[HSE06 on r2SCAN geometries] amorphous InGaZnO4 quenched at 270 K/ps, O atom (neighbours Ga at 1.85 Å (which has 4 O), Ga at 1.95 Å (5 O), Zn at 2.10 Å (4 O), In at 2.24 Å (5 O); 2.92 Å from the defect) at an O vacancy (charge +2; the missing O was bonded to 2 In and 1 Ga; nearest metals In at 2.6 Å, In at 2.6 Å, Zn at 2.8 Å, In at 2.9 Å and Ga at 3.1 Å) (remark: such values missed their lab check; a learned potential made the glass): quadrupole coupling C_Q of ¹⁷O = 2.92 MHz, field-gradient asymmetry η = 0.34
[r2SCAN meta-GGA] Ga2O3 with an amorphous structure, Ga atom (bonded to 4 O; to 5 O without the defect; 2.71 Å from the defect) at an O vacancy (charge +2; the missing O was bonded to 3 Ga; nearest metals Ga at 2.3 Å, Ga at 2.4 Å, Ga at 2.7 Å, Ga at 3.0 Å and Ga at 3.3 Å) (remark: such values missed their lab check; a learned potential made the glass; the sign means little, as η is near 1): quadrupole coupling C_Q of ⁷¹Ga = 38.2 MHz, field-gradient asymmetry η = 0.90
[r2SCAN+rVV10] Cl2/freestanding 1L-MoS2 with V_S in the top S plane at a concentration of 1 per 16 sites of that plane, molecularly adsorbed at 0.72 per nm² (remark: at best metastable, as a reacted form is lower in r2SCAN+rVV10): net Bader charge on the adsorbate = -0.09 e, vacuum level shift on adsorption = 0.27 eV
[r2SCAN+rVV10] polar o-phase (Pca21) Hf0.5Zr0.5O2 (001) film with 6 layers of metal ions and vacuum on both sides, polar axis along c, alternating Hf/Zr layers, substitution of 2 F for one O, 2 per face per 26 Å² cell, face polarity labels taken from the as-cut slab (remark: not checked against measurements; the film left that phase as it relaxed, and what it became depends on the search; rough, as the bare film leaves this phase): energy change from the bare film (per O replaced by 2 F, taking up HF and giving off H2O, negative if favorable) = -2.754 eV